At the r2SCAN level, SnAgLu [P6_3mc] (on the lattice of ScAgSn) (remark: doubtful) shows an intraband plasma frequency ωp (E ∥ c) of 1.574 eV. According to PBEsol, Ir2Ni [P-3m1] (on the lattice of RuIr2) has an intraband plasma frequency ωp (E ∥ c) of 6.833 eV, a bulk resistivity × MFP, directional mean of 4.875 10⁻¹⁶ Ω m², a (ρλ)_ab of 4.760 10⁻¹⁶ Ω m² and a ρλ along the c-axis of 5.123 10⁻¹⁶ Ω m². At the r2SCAN level, AlLa3 [I4/mmm] (remark: doubtful) shows an intraband plasma frequency ωp (E ∥ c) of 4.156 eV. According to PBEsol, ZnLaAs [P3m1] (remark: doubtful) has an intraband plasma frequency ωp (E ∥ c) of 1.174 eV.